Calculated properties

r2SCAN gives the C–B complex (Cᵢ–B_C) in 4H-SiC (remark: B_C–C_i(+3) has rearranged away from the named sites; B_C–C_i(+2) has rearranged away from the named sites) a transition level above valence band (+3/+2) of 0.52 eV.